Computed values

Heusler Ru<sub>2</sub>FeSi | r2SCAN | energy of the cheapest swap of two unlike atoms: 0.77 eV